DFT results

When the (001) face of MgTi4C2N3 [Immm] is calculated with the study of adsorption in HSE06 (starting from r2SCAN's structures), the hydrogen adsorption energy calculated with the HSE06 hybrid functional is -0.25 eV, the chlorine adsorption energy calculated with the HSE06 hybrid functional is -0.94 eV and the E_ads(H) − E_ads(Cl) (HSE06) is 0.68 eV.

When the (102) surface of BeAl2SiAs4 [I-42m] (slab: large) is calculated with the study of adsorption in HSE06 (starting from r2SCAN's structures), the hydrogen adsorption energy calculated with the HSE06 hybrid functional is -0.28 eV.

We ran the study of adsorption in HSE06 (starting from r2SCAN's structures) on the (110) surface of chalcopyrite MgSiAs2 [I-42d] (slab: large) and found that its hydrogen adsorption energy calculated with the HSE06 hybrid functional is 0.01 eV.

When the (100) face of YBiS3 [Pnma] (slab: large) is calculated with the study of adsorption in HSE06 (starting from r2SCAN+rVV10's structures), the hydrogen adsorption energy calculated with the HSE06 hybrid functional is 0.12 eV.

We ran the study of adsorption in HSE06 (starting from r2SCAN's structures) on the (0001) face of TmPt9Sn2 [P-3m1] and found that its hydrogen adsorption energy calculated with the HSE06 hybrid functional is -0.81 eV, its sulfur adsorption energy calculated with the HSE06 hybrid functional is -1.07 eV and its E_ads(H) − E_ads(S) (HSE06) is 0.27 eV.

When the (0001) surface of Ni3Pb2S2 [R-3m] is calculated with the study of adsorption in HSE06 (starting from r2SCAN's structures), the hydrogen adsorption energy calculated with the HSE06 hybrid functional is -0.17 eV, the adsorption energy E_ads of CO calculated with the HSE06 hybrid functional is -0.89 eV and the HSE06-calculated ΔE_H* − ΔE_CO* is 0.71 eV.

When the (131) face of SrCa3Cd2O6 [C2/m] is calculated with the study of adsorption in HSE06 (starting from r2SCAN's structures) (remark: at this coverage), the hydrogen adsorption energy calculated with the HSE06 hybrid functional is 0.22 eV.

We ran the study of adsorption in HSE06 (starting from r2SCAN's structures) on the (0001) face of Ni3In2Sb [P3m1] and found that its hydrogen adsorption energy calculated with the HSE06 hybrid functional is -0.47 eV, its sulfur adsorption energy calculated with the HSE06 hybrid functional is -0.76 eV and its E_ads(H) − E_ads(S) (HSE06) is 0.30 eV.

We ran the study of adsorption in HSE06 (starting from r2SCAN's structures) on the (001) surface of ZrCuHg [Pnma] and found that its hydrogen adsorption energy calculated with the HSE06 hybrid functional is -0.61 eV, its adsorption energy E_ads of OH calculated with the HSE06 hybrid functional is -0.58 eV and its HSE06-calculated ΔE_H* − ΔE_OH* is -0.03 eV.

We ran the study of adsorption in HSE06 (starting from r2SCAN's structures) on the (001) face of Ti2AlSi3 [Amm2] (remark: on one of two sides that nearly tie) and found that its hydrogen adsorption energy calculated with the HSE06 hybrid functional is 0.26 eV, its nitrogen adsorption energy calculated with the HSE06 hybrid functional is -0.64 eV and its E_ads(H) − E_ads(N) (HSE06) is 0.90 eV.

When the (110) face of HgIn15O24 [P2/c] is calculated with the study of adsorption in HSE06 (starting from r2SCAN's structures), the hydrogen adsorption energy calculated with the HSE06 hybrid functional is -2.92 eV.

We ran the study of adsorption in HSE06 (starting from r2SCAN's structures) on the (100) face of CuAlGe2P4 [I-4] (slab: large) (remark: at this coverage) and found that its hydrogen adsorption energy calculated with the HSE06 hybrid functional is 0.25 eV.

When the (001) face of VRh2Al4 [I4/mmm] is calculated with the study of adsorption in HSE06 (starting from r2SCAN's structures), the hydrogen adsorption energy calculated with the HSE06 hybrid functional is -0.74 eV, the adsorption energy E_ads of CO calculated with the HSE06 hybrid functional is -1.59 eV and the HSE06-calculated ΔE_H* − ΔE_CO* is 0.85 eV.

When the (0001) surface of ScAg5 [P-62m] is calculated with the study of adsorption in HSE06 (starting from r2SCAN's structures), the hydrogen adsorption energy calculated with the HSE06 hybrid functional is -0.30 eV, the adsorption energy E_ads of CO calculated with the HSE06 hybrid functional is -0.81 eV and the HSE06-calculated ΔE_H* − ΔE_CO* is 0.51 eV.

When the (001) face of Ta2Ru8Ga7Ge [Amm2] is calculated with the study of adsorption in HSE06 (starting from r2SCAN's structures) (remark: on one of two sides that nearly tie), the hydrogen adsorption energy calculated with the HSE06 hybrid functional is -0.52 eV, the adsorption energy E_ads of CO calculated with the HSE06 hybrid functional is -0.20 eV and the HSE06-calculated ΔE_H* − ΔE_CO* is -0.32 eV.

When the (001) face of Li3BiSn2O8 [P43212] is calculated with the study of adsorption in HSE06 (starting from r2SCAN's structures), the hydrogen adsorption energy calculated with the HSE06 hybrid functional is -2.46 eV.

We ran the study of adsorption in HSE06 (starting from r2SCAN's structures) on the (111) face of CrB-type NiB and found that its hydrogen adsorption energy calculated with the HSE06 hybrid functional is -0.46 eV, its sulfur adsorption energy calculated with the HSE06 hybrid functional is -1.23 eV and its E_ads(H) − E_ads(S) (HSE06) is 0.77 eV.

When the (011) face of MnP-type RuP is calculated with the study of adsorption in HSE06 (starting from r2SCAN's structures), the hydrogen adsorption energy calculated with the HSE06 hybrid functional is -0.48 eV.

When the (121) face of Cu4Ge [I4/m] is calculated with the study of adsorption in HSE06 (starting from r2SCAN's structures), the hydrogen adsorption energy calculated with the HSE06 hybrid functional is -0.37 eV, the sulfur adsorption energy calculated with the HSE06 hybrid functional is -0.88 eV and the E_ads(H) − E_ads(S) (HSE06) is 0.51 eV.

We ran the study of adsorption in HSE06 (starting from r2SCAN's structures) on the (001) face of Zr3Os2Hg2 [I4/mmm] and found that its hydrogen adsorption energy calculated with the HSE06 hybrid functional is 0.53 eV.

We ran the study of adsorption in HSE06 (starting from r2SCAN's structures) on the (001) surface of Nb2MoIn [P4/nmm] and found that its hydrogen adsorption energy calculated with the HSE06 hybrid functional is 0.25 eV.

We ran the study of adsorption in HSE06 (starting from r2SCAN's structures) on the (001) face of ZrRh2 [Pnma] and found that its hydrogen adsorption energy calculated with the HSE06 hybrid functional is -0.98 eV, its adsorption energy E_ads of OH calculated with the HSE06 hybrid functional is -0.96 eV and its HSE06-calculated ΔE_H* − ΔE_OH* is -0.03 eV.

When the (01-12) face of PrCuGeH [P-3m1] is calculated with the study of adsorption in HSE06 (starting from r2SCAN's structures), the hydrogen adsorption energy calculated with the HSE06 hybrid functional is -0.44 eV, the sulfur adsorption energy calculated with the HSE06 hybrid functional is -1.64 eV and the E_ads(H) − E_ads(S) (HSE06) is 1.20 eV.

When the (111) surface of Ni2AlSi3 [Pn-3m] is calculated with the study of adsorption in HSE06 (starting from r2SCAN's structures), the hydrogen adsorption energy calculated with the HSE06 hybrid functional is -0.25 eV.

We ran the study of adsorption in HSE06 (starting from r2SCAN's structures) on the (0001) surface of TaPt9Pb2 [P-3m1] and found that its hydrogen adsorption energy calculated with the HSE06 hybrid functional is -0.46 eV, its sulfur adsorption energy calculated with the HSE06 hybrid functional is -1.01 eV and its E_ads(H) − E_ads(S) (HSE06) is 0.55 eV.

We ran the study of adsorption in HSE06 (starting from r2SCAN's structures) on the (010) face of VRh4Zn5 [Cmmm] and found that its hydrogen adsorption energy calculated with the HSE06 hybrid functional is 0.07 eV, its adsorption energy E_ads of CO calculated with the HSE06 hybrid functional is -0.30 eV and its HSE06-calculated ΔE_H* − ΔE_CO* is 0.37 eV.

We ran the study of adsorption in HSE06 (starting from r2SCAN's structures) on the (010) face of Y23Fe8SbO48 [P1] (slab: large) (remark: on one of two sides that nearly tie) and found that its hydrogen adsorption energy calculated with the HSE06 hybrid functional is -0.29 eV.

When the (10-12) face of NiCuAl3 [P-3m1] is calculated with the study of adsorption in HSE06 (starting from r2SCAN's structures), the hydrogen adsorption energy calculated with the HSE06 hybrid functional is -0.25 eV.

When the (001) surface of WGeSi [I4mm] is calculated with the study of adsorption in HSE06 (starting from r2SCAN's structures), the hydrogen adsorption energy calculated with the HSE06 hybrid functional is -0.76 eV, the chlorine adsorption energy calculated with the HSE06 hybrid functional is -1.42 eV and the E_ads(H) − E_ads(Cl) (HSE06) is 0.66 eV.

We ran the study of adsorption in HSE06 (starting from r2SCAN+rVV10's structures) on the (010) face of Sr4SiTeSe [Cc] and found that its hydrogen adsorption energy calculated with the HSE06 hybrid functional is -0.39 eV.

When the (010) face of PbHfO4 [P2/c] is calculated with the study of adsorption in HSE06 (starting from r2SCAN's structures), the hydrogen adsorption energy calculated with the HSE06 hybrid functional is -1.70 eV.

We ran the study of adsorption in HSE06 (starting from r2SCAN's structures) on the (011) face of PdPtSi2 [P21/m] and found that its hydrogen adsorption energy calculated with the HSE06 hybrid functional is -0.82 eV, its adsorption energy E_ads of CO calculated with the HSE06 hybrid functional is -0.61 eV and its HSE06-calculated ΔE_H* − ΔE_CO* is -0.21 eV.